Simulation summary

At the r2SCAN+rVV10 level, NbSe3 in P21/m shows an electrons per atom (filled shells, Nb 4d) of 4.0, an electrons per atom (filled shells, Se 4p) of 4.2 and a band centre from the Fermi level (filled shells, Se 4p) of -3.30 eV.
At the DFT-r2SCAN level, KHf₂(AsO₄)₃ in R-3c shows an electrons per atom (filled shells, K 3p) of 6.0, a band centre from the valence band top (filled shells, K 3p) of -10.95 eV, an electrons per atom (filled shells, Hf 5d) of 1.7, a band centre from the valence band top (filled shells, Hf 5d) of -3.34 eV, an electrons per atom (filled shells, As 4s) of 0.5 and a band centre from the valence band top (filled shells, As 4s) of -8.33 eV.
According to DFT-r2SCAN, Lu2Ir3Si5 in Ibam has an electrons per atom (filled shells, Si 3p) of 2.8 and a band centre from the Fermi level (filled shells, Si 3p) of -4.50 eV.
According to DFT-r2SCAN, Sr3Bi2V3O14 in P-1 has an electrons per atom (filled shells, Bi 6s) of 1.6, a band centre from the Fermi level (filled shells, Bi 6s) of -8.26 eV, an electrons per atom (filled shells, Bi 6p) of 1.3, a band centre from the Fermi level (filled shells, Bi 6p) of -3.80 eV, an electrons per atom (filled shells, V 3d) of 3.0 and a band centre from the Fermi level (filled shells, V 3d) of -3.39 eV.
According to DFT-r2SCAN, NdNiGa₄ in Cmcm has an electrons per atom (filled shells, Ga 4p) of 2.0 and a band centre from the Fermi level (filled shells, Ga 4p) of -3.51 eV.
At the DFT-r2SCAN level, DyPdIn in P-62m shows an electrons per atom (filled shells, Dy 5d) of 2.0, a band centre from the Fermi level (filled shells, Dy 5d) of -2.30 eV, an electrons per atom (filled shells, Pd 4d) of 9.3, a band centre from the Fermi level (filled shells, Pd 4d) of -3.35 eV, an electrons per atom (filled shells, In 5s) of 1.1 and a band centre from the Fermi level (filled shells, In 5s) of -5.82 eV.
At the DFT-r2SCAN level, La₂AgAu in Pmn2₁ shows an electrons per atom (filled shells, Au 5d) of 9.5 and a band centre from the Fermi level (filled shells, Au 5d) of -4.98 eV.
At the DFT-r2SCAN level, Zr6NiGa2 in P-62m shows an electrons per atom (filled shells, Zr 4d) of 3.0, a band centre from the Fermi level (filled shells, Zr 4d) of -1.48 eV, an electrons per atom (filled shells, Ni 3d) of 8.7, a band centre from the Fermi level (filled shells, Ni 3d) of -2.68 eV, an electrons per atom (filled shells, Ga 4s) of 1.2 and a band centre from the Fermi level (filled shells, Ga 4s) of -6.37 eV.
According to DFT-r2SCAN, BaPb₃Ti₄O₁₂ in Pmm2 has an electrons per atom (filled shells, Ba 5p) of 5.9, a band centre from the valence band top (filled shells, Ba 5p) of -10.72 eV, an electrons per atom (filled shells, Pb 6s) of 1.8, a band centre from the valence band top (filled shells, Pb 6s) of -5.42 eV, an electrons per atom (filled shells, Pb 6p) of 0.9 and a band centre from the valence band top (filled shells, Pb 6p) of -3.43 eV.
At the DFT-r2SCAN level, MgIr2Zn3Si2 in P3m1 shows an electrons per atom (filled shells, Ir 5d) of 8.4, a band centre from the Fermi level (filled shells, Ir 5d) of -3.54 eV, an electrons per atom (filled shells, Zn 3d) of 10, a band centre from the Fermi level (filled shells, Zn 3d) of -7.52 eV, an electrons per atom (filled shells, Si 3p) of 3.3 and a band centre from the Fermi level (filled shells, Si 3p) of -4.25 eV.
According to r2SCAN+rVV10, RbKGe₂Br₆ in C2/c has an electrons per atom (filled shells, Ge 4p) of 1.8, an electrons per atom (filled shells, Br 4p) of 5.4 and a band centre from the valence band top (filled shells, Br 4p) of -2.03 eV.
At the r2SCAN+U level, Cs₄PuBr₆ in Cmce shows an electrons per atom (filled shells, Cs 5p) of 6.0, a band centre from the valence band top (filled shells, Cs 5p) of -10.74 eV, an electrons per atom (filled shells, Pu 6d) of 1.3, an electrons per atom (filled shells, Pu 5f) of 6.0, a band centre from the valence band top (filled shells, Pu 5f) of -0.33 eV and an electrons per atom (filled shells, Br 4p) of 5.6.
According to DFT-r2SCAN, K₃(HF)₂(HSO₄)(SO₄) in C2 has an electrons per atom (filled shells, O 2p) of 4.9, a band centre from the valence band top (filled shells, O 2p) of -2.55 eV, an electrons per atom (filled shells, F 2p) of 5.7 and a band centre from the valence band top (filled shells, F 2p) of -3.34 eV.
According to DFT-r2SCAN, Ca₂Rh in C2/m has an electrons per atom (filled shells, Rh 4d) of 9.0 and a band centre from the Fermi level (filled shells, Rh 4d) of -1.69 eV.
According to DFT-r2SCAN, La3Al9Ge2 in Immm has an electrons per atom (filled shells, Ge 4s) of 1.4, a band centre from the Fermi level (filled shells, Ge 4s) of -8.44 eV, an electrons per atom (filled shells, Ge 4p) of 2.7 and a band centre from the Fermi level (filled shells, Ge 4p) of -3.75 eV.
At the DFT-r2SCAN level, K₂PuPd₃H₁₂ in R-3m shows an electrons per atom (filled shells, Pd 4d) of 9.1, a band centre from the Fermi level (filled shells, Pd 4d) of -4.17 eV, an electrons per atom (filled shells, H 1s) of 1.2 and a band centre from the Fermi level (filled shells, H 1s) of -5.05 eV.
At the DFT-r2SCAN level, ScIrCuIn in F-43m shows an electrons per atom (filled shells, In 5s) of 1.2, a band centre from the Fermi level (filled shells, In 5s) of -6.70 eV, an electrons per atom (filled shells, In 5p) of 2.6 and a band centre from the Fermi level (filled shells, In 5p) of -3.46 eV.
According to DFT-r2SCAN, strontianite (SrCO3) in Pnma has an electrons per atom (filled shells, C 2p) of 1.4, a band centre from the valence band top (filled shells, C 2p) of -5.85 eV, an electrons per atom (filled shells, O 2p) of 4.9 and a band centre from the valence band top (filled shells, O 2p) of -2.95 eV.
According to r2SCAN+rVV10, C₁₀H₁₃NO₂S in P-1 has an electrons per atom (filled shells, N 2p) of 4.0, a band centre from the valence band top (filled shells, N 2p) of -4.50 eV, an electrons per atom (filled shells, S 3p) of 1.5 and a band centre from the valence band top (filled shells, S 3p) of -7.02 eV.
According to DFT-r2SCAN, TbCo₂In in Pmma has an electrons per atom (filled shells, Tb 5d) of 2.3, a band centre from the Fermi level (filled shells, Tb 5d) of -2.46 eV, an electrons per atom (filled shells, Co 3d) of 7.7, a band centre from the Fermi level (filled shells, Co 3d) of -2.74 eV, an electrons per atom (filled shells, In 5s) of 1.2 and a band centre from the Fermi level (filled shells, In 5s) of -6.17 eV.
At the DFT-r2SCAN level, YZrMn₄Ge₄ in P4/mmm shows an electrons per atom (filled shells, Ge 4s) of 1.4, a band centre from the Fermi level (filled shells, Ge 4s) of -9.47 eV, an electrons per atom (filled shells, Ge 4p) of 3.3 and a band centre from the Fermi level (filled shells, Ge 4p) of -3.50 eV.
According to DFT-r2SCAN, K6Pb2O5 in P-1 has an electrons per atom (filled shells, K 3p) of 5.9, a band centre from the valence band top (filled shells, K 3p) of -13.04 eV, an electrons per atom (filled shells, Pb 6s) of 1.5, a band centre from the valence band top (filled shells, Pb 6s) of -6.42 eV, an electrons per atom (filled shells, Pb 6p) of 1.5 and a band centre from the valence band top (filled shells, Pb 6p) of -1.86 eV.
At the DFT-r2SCAN level, La₂Ir₅P₂ in P4/mmm shows an electrons per atom (filled shells, La 5d) of 2.3, a band centre from the Fermi level (filled shells, La 5d) of -3.34 eV, an electrons per atom (filled shells, La 4f) of 0.3, a band centre from the Fermi level (filled shells, La 4f) of -2.13 eV, an electrons per atom (filled shells, Ir 5d) of 7.9 and a band centre from the Fermi level (filled shells, Ir 5d) of -2.87 eV.
At the r2SCAN+U level, Sr₄Ca₄Mn₇FeO₂₄ in Cm shows an electrons per atom (filled shells, Mn 3d) of 4.8, a band centre from the Fermi level (filled shells, Mn 3d) of -4.22 eV, an electrons per atom (filled shells, Fe 3d) of 5.6, a band centre from the Fermi level (filled shells, Fe 3d) of -5.77 eV, an electrons per atom (filled shells, O 2p) of 5.1 and a band centre from the Fermi level (filled shells, O 2p) of -2.52 eV.
At the DFT-r2SCAN level, PuCoAl in Amm2 shows an electrons per atom (filled shells, Pu 6d) of 2.8, a band centre from the Fermi level (filled shells, Pu 6d) of -2.63 eV, an electrons per atom (filled shells, Pu 5f) of 5.3, a band centre from the Fermi level (filled shells, Pu 5f) of -1.30 eV, an electrons per atom (filled shells, Co 3d) of 7.8 and a band centre from the Fermi level (filled shells, Co 3d) of -1.96 eV.
According to DFT-r2SCAN, La4AuIn12 in Im-3m has an electrons per atom (filled shells, In 5s) of 1.1, a band centre from the Fermi level (filled shells, In 5s) of -5.47 eV, an electrons per atom (filled shells, In 5p) of 1.9 and a band centre from the Fermi level (filled shells, In 5p) of -2.84 eV.
At the DFT-r2SCAN level, Ga4NbO8 in C2/m shows an electrons per atom (filled shells, O 2p) of 4.9 and a band centre from the valence band top (filled shells, O 2p) of -5.93 eV.
At the DFT-r2SCAN level, ScZrCu2 in Cmcm shows an electrons per atom (filled shells, Sc 3d) of 2.0, a band centre from the Fermi level (filled shells, Sc 3d) of -1.78 eV, an electrons per atom (filled shells, Zr 4d) of 3.2, a band centre from the Fermi level (filled shells, Zr 4d) of -1.87 eV, an electrons per atom (filled shells, Cu 3d) of 9.6 and a band centre from the Fermi level (filled shells, Cu 3d) of -3.50 eV.
According to DFT-r2SCAN, Y₃Pt₂Sn₃ in Cmcm has an electrons per atom (filled shells, Y 4d) of 2.0, a band centre from the Fermi level (filled shells, Y 4d) of -2.44 eV, an electrons per atom (filled shells, Pt 5d) of 9.0, a band centre from the Fermi level (filled shells, Pt 5d) of -3.69 eV, an electrons per atom (filled shells, Sn 5s) of 1.3 and a band centre from the Fermi level (filled shells, Sn 5s) of -8.01 eV.
According to DFT-r2SCAN, Zr₄Au₂In₅ in P2/m has an electrons per atom (filled shells, Zr 4d) of 3.1, a band centre from the Fermi level (filled shells, Zr 4d) of -1.80 eV, an electrons per atom (filled shells, Au 5d) of 9.5, a band centre from the Fermi level (filled shells, Au 5d) of -5.23 eV, an electrons per atom (filled shells, In 5s) of 1.1 and a band centre from the Fermi level (filled shells, In 5s) of -5.93 eV.
According to DFT-r2SCAN, Ti₂RhPt₆ in C2/m has an electrons per atom (filled shells, Ti 3d) of 2.8, a band centre from the Fermi level (filled shells, Ti 3d) of -2.77 eV, an electrons per atom (filled shells, Rh 4d) of 8.3, a band centre from the Fermi level (filled shells, Rh 4d) of -2.89 eV, an electrons per atom (filled shells, Pt 5d) of 8.9 and a band centre from the Fermi level (filled shells, Pt 5d) of -3.68 eV.
According to DFT-r2SCAN, Ce₃NiSiS₇ in P6₃ has an electrons per atom (filled shells, Ce 5d) of 1.8, an electrons per atom (filled shells, Ce 4f) of 1.2, a band centre from the Fermi level (filled shells, Ce 4f) of -0.54 eV, an electrons per atom (filled shells, Ni 3d) of 8.8, a band centre from the Fermi level (filled shells, Ni 3d) of -1.57 eV and an electrons per atom (filled shells, Si 3p) of 2.1.